With r²SCAN, we obtain for LaBSe3 [Pna21] (remark: signs depend on the cell's orientation) a piezoelectric constant e15 of -0.29 C m⁻², a piezoelectric constant e24 of -0.12 C m⁻², a piezoelectric constant e31 of -0.17 C m⁻², a piezoelectric constant e32 of -0.16 C m⁻² and a piezoelectric constant e33 of 0.06 C m⁻².

Calculations on SrSc2O4 [Pnma] (at 600 K) with r²SCAN yield a percentage ratio of third-order to harmonic forces under classical thermal sampling of 19, a Γ_4ph as a percentage of Γ_total for heat-carrying phonons of 8 and a percentage of lattice thermal conductivity from wave-like tunnelling of 20.

With r2SCAN and r2SCAN+rVV10, we obtain for AgBiSeS [P63mc, #186] (remark: has imaginary modes) an ε∞ of 12.7, an ε0 − ε∞ of 40.5, an index of refraction (n) of 3.57, a birefringence δ of 0.753, a normal-incidence reflectivity from ε∞ of 0.316 and a high-frequency polarizability α∞ of 19.6 Å³ per formula unit.

Calculations on CaCO3 [P-1, #2] with r²SCAN (remark: has imaginary modes) yield a most negative phonon frequency of -28 cm^-1, a maximum phonon frequency of 1620 cm^-1 and a maximum ωLO(Γ) of 1620 cm^-1.